First-principles data

With hybrid DFT (HSE06), we obtain for a pair made of a N atom occupying an O lattice site and a Mg vacancy in periclase (MgO) (charge +1, spin 1, about Cs symmetry, nucleus: N with 1 O at 1.30 Å and 1 Mg at 2.17 Å, part of the defect and with the most spin) an a_iso(¹⁴N) of 38.2 MHz, an axial part b of the ¹⁴N hyperfine interaction (A∥ = a_iso + 2b) of -20.4 MHz, a ¹⁴N NQCC of 2.50 MHz, a quadrupolar asymmetry parameter ηQ of 0.12, a net unpaired spin inside the atomic Voronoi polyhedron of 1.401 electrons and a net s-electron spin within the atom's projector augmented-wave sphere of 0.044 electrons.
Calculations on a C atom (in a molecule with no bond to the surface; bonded to 3 H and C; one of 2 alike) of intact adsorbed acetone on (2×1)-reconstructed Si(100) surface with one Si–OH and one Si–H per dimer, all Si–OH on the same side of the row (coverage 0.85 × 10¹⁴ cm⁻²) with HSE06 ΔSCF on r2SCAN+rVV10 geometries (remark: not checked against measurements; the surface is metastable, as it has a lower form; at best metastable, as a reacted form is lower) yield a shift in C 1s core-electron binding energy from that of C bonded to 3 H and C in gas-phase acetone of -0.29 eV.
With DFT (r2SCAN), we obtain for the recoil ejection of Al from the surface of (110) surface of aluminum, initially bare, with 8.9 oxygen atoms added per square nanometer (surface-normal outward recoil, Al with 2 Al-Al / 4 Al-O bonds to the surface, 0.49 Å below the topmost atom, lateral cell 0.90 nm², 0 K) (remark: this method missed its lab check on differences between elements' cohesive energies) an unrelaxed removal energy of neutral Al (all atoms fixed) of 13.20 eV.
Calculations on the gas-phase protolysis GaF3 + PH3 → Ga(PH2)F2 + HF with CCSD(T)//ωB97X-D3(BJ) yield a ΔH of reaction at 298 K of 9.9 kJ/mol.
Calculations on Si on Ti's site (in the electrode's outer plane; nearest its centre are Si at 0.0 Å, C at 2.0 Å and Ti at 2.7 Å) in a stack of m-HfO₂(001) between two Ti₃AlC(001) contacts with PBEsol on r2SCAN geometries (remark: atoms' shifts narrowly missed their lab check; one small model of the interface; atoms move off their sites; the stack's own moments are left out) yield an initial-state contribution to the defect-induced Ti 2p binding-energy shift ΔEB, averaged over 2 atoms at a distance of 2.9 Å from the defect center of 0.06 eV, an initial-state shift in the 2p binding energy of one aluminum atom caused by the defect centered 2.9 Å away of 0.19 eV, an initial-state shift in the 1s binding energy of one oxygen atom caused by the defect centered 3.1 Å away of -0.01 eV, an initial-state shift in the 4f binding energy of one hafnium atom caused by the defect centered 3.2 Å away of 0.08 eV, an initial-state shift in the 1s binding energy of one oxygen atom caused by the defect centered 3.4 Å away of 0.21 eV and an initial-state shift in the 4f binding energy of one hafnium atom caused by the defect centered 3.5 Å away of 0.09 eV.
Calculations on the transition state in the aqueous oxidation of the Ge-H bond of Ge(GeH3)(SiH3)2-H (a cluster model of SiGe) by H2O2 (3 further explicit waters, etchant at 1 mol/L, one-step oxidation; at this point: Ge-O forms, H-O forms, Ge-H breaks, O-O breaks and H transfer) with B3LYP-D4/C-PCM yield a Ge–H(leaving group) distance of 1.671 Å, a magnitude of the imaginary frequency ν‡ of 848 cm^-1, a forming Ge–O bond distance of 2.955 Å and a bond angle between the attacking and departing groups of 8 degrees.
With hybrid DFT (HSE06), we obtain for a pair made of a Ba atom occupying a Hf lattice site and a H interstitial in baddeleyite-type HfO₂ (charge 0, spin 1/2, about C1 symmetry, nucleus: O with 1 O at 2.04 Å and 4 Hf at 2.12 to 2.77 Å, with the most spin) (remark: this charge is never the stable one) an isotropic hyperfine parameter a for ¹⁷O of -84.5 MHz, an anisotropic ¹⁷O hyperfine coupling constant b (A∥ = a + 2b) of -87.4 MHz, a ¹⁷O CQ of -7.60 MHz, a quadrupolar asymmetry parameter ηQ of 0.11, a net unpaired spin inside the atomic Voronoi polyhedron of 0.530 electrons and a net s-electron spin within the atom's projector augmented-wave sphere of 0.014 electrons.
With r2SCAN-D4/SMD//B3LYP-D4, we obtain for the aqueous cleavage of the Ta-N bond of TaO(OH)2-NHTaO(OH)2 (a cluster model of the oxidised surface of a nitride of Ta) by HF (3 further explicit waters, etchant at 1 mol/L, a path on which the metal first binds the new group) (remark: this method missed its lab check; the metal has fewer neighbors than in many solids, so may react far more easily than its film; the metal may hold too few waters; ωB97M-V's barriers on metals are below measured ones; forms with a further bridge, which can be much lower, were left out) a ΔG‡(25 °C, largest rise from reactants or any earlier minimum) of 47.2 kJ/mol and a log₁₀(k_TST/s⁻¹) per bond (25 °C, [etchant] = 1 M) of 4.5.
Calculations on the gas-phase protolysis MoCp2Cl2 + HCOOH → Mo(HCOO)CpCl2 + CpH with transition-state theory with Eckart tunneling on ωB97M-V//ωB97X-D3(BJ) (remark: this method missed its lab check on rates; needs a change of spin, so may be far slower; another path, which needs no crossing of spins, may set the rate) yield a decadic logarithm of the limiting high-pressure reaction probability per collision for the S = 1 pathway at 100 °C of -21.5, a decadic logarithm of the limiting high-pressure reaction probability per collision for the S = 1 pathway at 200 °C of -18.2, a decadic logarithm of the limiting high-pressure reaction probability per collision for the S = 1 pathway at 300 °C of -15.9 and a decadic logarithm of the limiting high-pressure reaction probability per collision for the S = 1 pathway at 400 °C of -14.3.
Calculations on a Cd atom occupying an As lattice site in monoclinic As₂Se₃ (4e Wyckoff site, 3 Se neighbours, mean distance 2.42 Å) with r2SCAN+rVV10 with HSE06 band edges (remark: this method missed its lab check) yield a (+/-) transition level above the valence band of 0.57 eV and a (+/-) transition level below the conduction band of 1.42 eV.
Calculations on the band of the bend of OH bonded to three La (mixed with the bend of OH bonded to two La; the 3rd highest in wavenumber of 3 such; 5 modes per cell) at the reacting site before the step O-H* + MoO2Cl2 → O-MoO2Cl* + HCl on hydroxylated hexagonal La2O3(0001), with 10.0 OH per nm² (1.2 nm² cell) with r2SCAN+rVV10 (remark: one of several forms of this termination; less sure, as it couples to atoms that were held) yield a contribution of the assigned motion to the band of 75 %.
With rev-vdW-DF2, we obtain for CH3N(CH2)CH2CH(CH3)O adsorbed on Al/Cu-terminated θ-CuAl2(101) (remark: this method missed its lab check; the surface itself rearranges) an energy of formation from CH₄(g), NH₃(g), H₂O(g) and H₂(g) of 3.16 eV.
With DFT (r2SCAN), we obtain for an O atom (bonded to 3 In; 2.58 Å from the defect) at an O vacancy with one H 4.0 Å away (charge -1; as H on metal; the missing O was bonded to 1 In, 1 Ga and 1 Zn; the metals nearest to the vacant site are Ga at 1.4 Å, In at 1.7 Å, Zn at 2.2 Å, Zn at 3.3 Å and In at 3.5 Å) in amorphous InGaZnO4 (remark: not checked against measurements; a learned potential made the glass; metals trap two of the electrons, and in HSE06 such forms are almost never as stable as charge +1; without the cell's charged background, about 0.2 eV higher per unit of positive charge; with the core hole its sign may differ) an initial-state contribution to the O 1s binding energy shift from the average over O atoms in the defect-free film of -0.39 eV and an O 1s binding energy shift in the initial-state approximation, relative to the same atom without the defect of -0.19 eV.
With LC-ωPBE-D3(BJ)/SMD//B3LYP-D4 with no outer waters, we obtain for the binding of H₂PO₄⁻ to [Cd(H₂PO₄)(H₂O)₅]⁺ in water to form [Cd(H₂PO₄)₂(H₂O)₄] and H₂O (ligand, in any protonation state: phosphate) (remark: the same calculation in ωB97M-V/SMD missed its lab check; the method's mean absolute error on like measurements is 10.4 log units) a log10 K_assoc at T = 25 °C of 7.8.
Calculations on a Pd atom occupying a Mg lattice site in orthorhombic MgO₂Zn (space group Pmc2₁) (ordered alloy) with DD-RSH-CAM yield a nearest-neighbor Pd-O distance (charge state +3) of 1.97 Å, an off-center displacement of Pd (charge state +3) of 0.30 Å, a nearest-neighbor Pd-O distance (charge state +2) of 1.98 Å, an off-center displacement of Pd (charge state +2) of 0.28 Å, a nearest-neighbor Pd-O distance (charge state +1) of 2.02 Å and an off-center displacement of Pd (charge state +1) of 0.02 Å.
Calculations on the reaction Al(CH₃)₃* → Al(CH₃)₂* + CH₃* on the Al/Ir termination of IrAl(110) precovered by CH₃ at 7.8 per nm² (slab area 1.02 × 10⁻¹⁴ cm² per cell) with rev-vdW-DF2 (remark: this method missed its lab check on clean surfaces' barriers; the surface itself rearranges; the layer rearranges into a higher form than its reference, and a lower one may exist; the clean surface was searched harder than the layer; getting through the layer probably has a higher barrier; no saddle was found on the path; it binds differently on the clean surface; the clean surface's value is doubtful) yield an E_max(covered) − E_max(clean) along the proposed path, each referenced to the gas of 3.04 eV.
Calculations on a Zn atom occupying a Zr lattice site in m-O₂Zr (total spin moment of 2 μB in the +2 charge state and 1 μB in the +1 charge state) with HISS (remark: the same atoms are lower as another defect; one charge is never the lowest (negative U); such barriers missed their lab check, and real ones can be far lower) yield a nonradiative electron capture barrier in the Marcus approximation, charge state +2 before capture of 1.85 eV.
Calculations on the aqueous cleavage of the B-O bond of B(OH)2-OSi(OH)3 (a cluster model of borosilicate glass) by acid hydrolysis with H3O⁺ (4 further explicit waters, etchant at 1 mol/L, associative path) with ωB97M-V/C-PCM//B3LYP-D4 (remark: this method missed its lab check; probably too high, as the hydronium must stay beside the bond) yield a ΔG‡(25 °C, largest rise from reactants or any earlier minimum) of 71.4 kJ/mol and a log₁₀(k_TST/s⁻¹) per bond (25 °C, [etchant] = 1 M) of 0.3.
With r2SCAN+rVV10//rev-vdW-DF2, we obtain for the CH₃CH₂I* → C₂H₅* + I* step on an Ru(0001) slab with 3.1 Me-amd per nm² already adsorbed (1.59 nm² cell, Me-amd: N,N'-dimethylacetamidinate) (remark: the same calculation in rev-vdW-DF2 missed its lab check on clean surfaces' barriers) a reaction barrier measured from the adsorbed reactant of 0.30 eV and a reverse activation barrier from the separately adsorbed products of 1.69 eV.
Calculations on the surface step Hhfac(a) → hfac(a) + H(a) on a Rh(100) slab (Hhfac: hexafluoroacetylacetone (enol), hfac: hexafluoroacetylacetonate) with harmonic transition-state theory on r2SCAN+rVV10//rev-vdW-DF2 (remark: the same calculation in rev-vdW-DF2 missed its lab check on barriers) yield a log10 k_fwd (s⁻¹) at 200 °C of 5.1, a log10 k_fwd (s⁻¹) at 300 °C of 6.6, a log10 k_fwd (s⁻¹) at 400 °C of 7.7, a log10(k_rev/s⁻¹) at 300 °C, per site at unit coverages of 4.4 and a log10 γ at 300 °C, γ = reaction probability per gas-surface collision of 0.0.
Calculations on a surface Zn atom (bonded to 2 F and 2 O, and to O of the adsorbate; 1.0 Å below the adsorbate-free surface's top heavy atom) beside reacted hexafluoroacetylacetone (enol) (split into C5HF6O2 (on Zn) and H (on O)) on fluorinated wurtzite ZnO(10-10), with 11.9 F per nm² (coverage 0.75 per nm²) with r2SCAN ΔSCF on r2SCAN+rVV10 geometries (remark: its lab check passed, but had no case like this; the surface is metastable, as it has a lower form; its calibration, in a metal, may not carry over; other products may be lower) yield a BE(Zn 2p3/2) relative to E_vac of the surface prior to adsorption (single-line experimental calibration) of 1028.29 eV.
Calculations on adsorbed Al(CH₃)₂Cl splitting into adsorbed Al(CH₃)Cl and adsorbed CH₃ on the Al-terminated (100) facet of RuAl, precovered with 11.2 CO nm⁻² (slab area 1.07 × 10⁻¹⁴ cm² per cell) with RPBE//rev-vdW-DF2 (remark: the layer rearranges into a higher form than its reference, and a lower one may exist; the barrier may be far too high, as the top wasn't joined to the reactant; no saddle, as the path falls straight to the products; the reactant is unbound in this method, so this means little) yield an energy barrier of the proposed pathway from the adsorbed reactant of 6.10 eV.
Calculations on the substitutional Si-Cl pair (both on Mo sites) in cubic Mo (space group Im3̄m) (108-site supercell, r = 4.79 Å, lattice-site spacing 4.46 Å, no neighbours of the host in common) with DFT (r2SCAN) yield a closest Cl-Mo contact of 2.50 Å and a distance of the chlorine atom from its nominal lattice position of 0.42 Å.
With DFT (r2SCAN), we obtain for a Zn atom (bonded to 4 O at 1.89 to 1.99 Å) in amorphous gallium zinc oxide with an atomic Ga:Zn ratio of 2:1 (pristine, quenched model 4) (remark: such values missed their lab check; a learned potential made the glass) an electric quadrupole interaction constant C_Q(⁶⁷Zn) of 18.7 MHz and a ηQ of 0.33.